Computed values

With r2SCAN+rVV10, we obtain for the etch step (*Si)2(*SiF)Si• + CH3F(g) → (*Si)2(*SiF)SiF + CH3(g) (the dangling bond taking F from CH3F) on silicon (100)-(2×1) with a single fluorine on each dimer atom (1.18 nm² surface cell) a d(Si–F) of the new bond in the product of 1.60 angstrom.
Calculations on the etch step (*O)3SiH + HF(g) → (*O)3SiF + H2(g) (HF replacing H) on α-cristobalite SiO2(101) with 4.9 Si-H per nm² (1.63 nm² surface cell) with r2SCAN+rVV10 yield a newly formed Si–F bond distance in the product state of 1.58 angstrom.
With r2SCAN+rVV10, we obtain for the etch step (*Ge)(*GeH)(*Si)Si(OH) + HF(g) → (*Ge)(*Si)SiF(OH) + *GeH2 (HF breaking the Si-Ge dimer bond) on Si₀.₅Ge₀.₅(100) with Si–OH and Ge–H on every dimer, alternating between the two sides of the row (central Si, starting bonds to O/Si/Ge/Ge = 1.66/2.36/2.40/2.46 Å, dissociation of the 2.46 Å bond, 1.22 nm² per cell) (remark: one random arrangement of the alloy) a newly formed Si–F bond distance in the product state of 1.61 angstrom and a newly formed Ge–H bond distance in the product state of 1.53 angstrom.
Calculations on the etch step (*N)3Si(NH2) + HF(g) → (*N)2SiF(NH2) + *NH (HF breaking the Si-N back bond, with a neighbouring group of the surface as the proton's relay) on a-Si₃N₄ surface at coverages of 4.3 nm⁻² for NH₂ and 4.3 nm⁻² for NH (initial d(Si-N) = 1.72, 1.75, 1.77, 1.77 Å at the reacting Si, 1.77 Å bond broken, cell area 1.16 nm²) with r2SCAN+rVV10 (remark: its edge-sharing tetrahedra may be unusually reactive; one patch of a glass that a learned potential made; one site of one small amorphous model; the surface is metastable, as it has a lower form) yield a newly formed Si–F bond distance in the product state of 1.60 angstrom, a length of the new N-H bond in the product (shorter of two) of 1.01 Å and a length of the new N-H bond in the product (longer of two) of 1.02 Å.
Calculations on the etch step (*C)3SiH + F2(g) → (*C)2SiHF + *CF (F2 breaking the Si-C back bond) on H-terminated 4H-SiC(0001) (one H per surface Si atom) (0.98 nm² surface cell) with r2SCAN+rVV10 (remark: a ligand bridges two atoms, which the equation doesn't show; on the hexagonally stacked one of this polytype's two terraces) yield a newly formed Si–F bond distance in the product state of 1.62 angstrom and a newly formed C–F bond distance in the product state of 1.47 angstrom.